DFT results

crystal, symmetry, case, theory, remark, result
cubic MgAgAsS3, P2_13, substitutional P impurity at the S site, "the study of a defect (r2SCAN, along one configuration coordinate)", -, room-temperature width of the acceptor's emission band 0.35 eV; defect's Huang-Rhys factor 20.6
cubic ordered Mg0.75Cd0.25Te, P-43m, substitutional Sb impurity at the Te site, "the study of a defect (r2SCAN+rVV10, along one configuration coordinate)", -, room-temperature width of the acceptor's emission band 0.34 eV; defect's Huang-Rhys factor 15.6
Mg3P2, P42/nmc, Li on Mg's site, "the study of a defect (r2SCAN, along one configuration coordinate)", -, room-temperature width of the acceptor's emission band 0.33 eV; defect's Huang-Rhys factor 8.7
BaGeSi3O9, P-6c2, N on O's site, r2SCAN, -, room-temperature width of the acceptor's emission band 0.84 eV
NaCuHgHfO4, P2/c, Ni on Cu's site, "the study of a defect (r2SCAN, along one configuration coordinate)", -, room-temperature width of the acceptor's emission band 0.38 eV; defect's Huang-Rhys factor 6.7
CsLaMgTe3, Cmcm, Li on Mg's site, "the study of a defect (r2SCAN, along one configuration coordinate)", -, room-temperature width of the acceptor's emission band 0.45 eV; defect's Huang-Rhys factor 50.9
rhombohedral TiPbO3, R-3, substitutional N impurity at the O site, "the study of a defect (r2SCAN+rVV10, along one configuration coordinate)", -, room-temperature width of the acceptor's emission band 0.58 eV; defect's Huang-Rhys factor 16.3
wurtzite BeSe, P6_3mc, substitutional As impurity at the Se site, "the study of a defect (r2SCAN+rVV10, along one configuration coordinate)", -, room-temperature width of the acceptor's emission band 0.39 eV; defect's Huang-Rhys factor 6.5
orthorhombic ordered Ga0.2Al0.8As0.6P0.4, Cmc2_1, substitutional Ge impurity at the As site, "the study of a defect (r2SCAN, along one configuration coordinate)", -, room-temperature width of the acceptor's emission band 0.22 eV; defect's Huang-Rhys factor 3.7
CdZn2Be2S5, P21, P on S's site, "the study of a defect (r2SCAN+rVV10, along one configuration coordinate)", -, room-temperature width of the acceptor's emission band 0.33 eV; defect's Huang-Rhys factor 8.1
trigonal Al2MgCaTe2S3, P3m1, substitutional Be impurity at the Al site, "the study of a defect (r2SCAN+rVV10, along one configuration coordinate)", -, room-temperature width of the acceptor's emission band 0.35 eV; defect's Huang-Rhys factor 7.9
AlPaBr6Cl2, C2, Se on Br's site, r2SCAN+rVV10, relaxed again to a volume 11% smaller than its try's, room-temperature width of the acceptor's emission band 0.45 eV
cadmium thiogallate (Ga2CdS4), -, substitutional P impurity at the S site, "the study of a defect (r2SCAN, along one configuration coordinate)", -, room-temperature width of the acceptor's emission band 0.42 eV; defect's Huang-Rhys factor 28.6
rhombohedral Ag3LaSb2S6, R3, substitutional Pd impurity at the Ag site, "the study of a defect (r2SCAN+rVV10, along one configuration coordinate)", -, room-temperature width of the acceptor's emission band 0.46 eV; defect's Huang-Rhys factor 51.1
triclinic Sn2Hg3Ag4Se9, P1, substitutional Pd impurity at the Ag site, "the study of a defect (r2SCAN+rVV10, along one configuration coordinate)", -, room-temperature width of the acceptor's emission band 0.16 eV
monoclinic AgPHSF, P2_1/c, substitutional Pd impurity at the Ag site, "the study of a defect (r2SCAN, along one configuration coordinate)", -, room-temperature width of the acceptor's emission band 0.58 eV; defect's Huang-Rhys factor 26.0
CuMgZnAlS4, I-4, Ni on Cu's site, "the study of a defect (r2SCAN, along one configuration coordinate)", -, room-temperature width of the acceptor's emission band 0.30 eV; defect's Huang-Rhys factor 6.9
orthorhombic BeMgS2, Pna2_1, substitutional P impurity at the S site, "the study of a defect (r2SCAN, along one configuration coordinate)", -, room-temperature width of the acceptor's emission band 0.46 eV; defect's Huang-Rhys factor 11.8
monoclinic ordered CsIn0.5Ga0.5Te0.5S1.5, C2/c, substitutional Sb impurity at the Te site, "the study of a defect (r2SCAN+rVV10, along one configuration coordinate)", -, room-temperature width of the acceptor's emission band 0.35 eV; defect's Huang-Rhys factor 15.6
orthorhombic Be2ZnSeS2, Cmc2_1, substitutional P impurity at the S site, "the study of a defect (r2SCAN+rVV10, along one configuration coordinate)", -, room-temperature width of the acceptor's emission band 0.39 eV; defect's Huang-Rhys factor 8.1
triclinic SnPtSbS4Cl3, P-1, substitutional Ga impurity at the Sn site, "the study of a defect (r2SCAN+rVV10, along one configuration coordinate)", -, room-temperature width of the acceptor's emission band 0.36 eV; defect's Huang-Rhys factor 17.1
orthorhombic La2TeO6, P2_12_12_1, substitutional Ca impurity at the La site, r2SCAN, -, room-temperature width of the acceptor's emission band 0.71 eV
rhombohedral ordered Hf0.5Zr0.5NCl, R3m, substitutional C impurity at the N site, "the study of a defect (r2SCAN+rVV10, along one configuration coordinate)", -, room-temperature width of the acceptor's emission band 0.44 eV; defect's Huang-Rhys factor 9.4
orthorhombic GeS2, Ibam, substitutional P impurity at the S site, "the study of a defect (r2SCAN+rVV10, along one configuration coordinate)", -, room-temperature width of the acceptor's emission band 0.33 eV; defect's Huang-Rhys factor 8.3